We ran PBEsol on the (11-20) surface of Y2Sc2Si3 [P-6m2] (4.7 Å film) and found that its mean distance to the nearest neighbour is 2.676 Å, its distance between the film's outermost nuclei is 3.161 Å and its shortest distance between two atoms is 2.548 Å. When a neutral vacancy in hcp hafnium metal [P6_3/mmc] (36-atom cell, from the pure elements) is calculated with r²SCAN (remark: doubtful: it includes the strain energy of another functional's geometry), the formation energy is 2.63 eV. When Hf (α (hcp), P63/mmc) is measured, the vacancy formation energy is 2.45 eV. When the (100) surface of iron cobalt boride FeCoB2 [I-4m2] (5.8 Å film) is calculated with r²SCAN, the magnetic moment is 0.61 μB/atom. We ran PBE on monoclinic caesium dihydrogen phosphate [P2_1/m] and found that its mean distance from P to its 4 nearest neighbours is 1.557 Å. When the (100) surface of sodium zinc phosphide NaZnP [P4/nmm] (8.0 Å film) is calculated with HSEsol, the theoretical smallest direct gap is 1.380 eV. We ran PBE on Sn3Si11C2 [Cm] and found that its density of states within about 0.4 eV of the Fermi level is 0.186 states/eV per atom. When Sb replacing Ge (site 1 of 2) in GeSe2 (germanium(IV) selenide) [Fdd2] (1 in 12) is calculated with PBEsol, the net spin moment of the cell is 1 μB and the largest spin moment on one atom is 0.132 μB. We ran optB88-vdW on the (010) surface of brookite (titanium(IV) oxide) (4.6 Å film) (remark: doubtful: it includes the strain energy of another functional's geometry) and found that its surface energy is 1.04 J/m2. As measured, TiO2 (brookite, Pbca) has a mean surface energy of 1 J/m² (calorimetry). We ran r²SCAN on HfZrBr7Cl [P1] (remark: doubtful: it includes the strain energy of another functional's geometry) and found that its formation energy is -1.81 eV/atom. We ran PBEsol on GeSn3O8 [P2/m] and found that its density is 6.714 g/cm³, its mean distance to the nearest neighbour is 1.991 Å, its lattice constant a is 4.672 Å, its lattice constant b is 3.141 Å, its lattice constant c is 9.383 Å and its β of the conventional cell is 90.62 °. We ran PBE+D3(BJ) on the (10-10) surface of stage-1 LiC6 (7.5 Å film) (remark: doubtful: it includes the strain energy of another functional's geometry) and found that its surface energy is 4.09 J/m2. We ran LDA on a film with its surfaces parallel to the (001) planes of CuAl5 intermetallic (about 13 Å thick ({111} on the underlying cubic axes), with Ga for the outermost Al) and found that its work function is 4.47 eV. When W replacing Ta in alpha-ditantalum carbide (1 in 18) is calculated with PBE, the density of states within about 0.4 eV of the Fermi level is 0.285 states/eV per atom. When neutral N in an interstitial position in Na5NiSO2 [P4/mmm] (36-atom cell) is calculated with r2SCAN+rVV10, the net spin moment of the cell is 6.603 μB and the largest spin moment on one atom is 1.335 μB. We ran r²SCAN on the (001) surface of NaCl-type stannous selenide (17.8 Å film) (remark: doubtful: it includes the strain energy of another functional's geometry) and found that its surface energy is 0.14 J/m2. When a two-dimensional crystal of tungsten molybdenum oxide WMo3O12 [Cm] (2 layers) is calculated with HSE06@PBE, the theoretical smallest direct gap is 3.695 eV.